Computed values

Q: What does PET-OMat-S (machine-learned potential) give for HfZrTi2Si4 [Pmmm] (at 10 GPa)?
A: The atomic volume is 15.2 A^3/atom.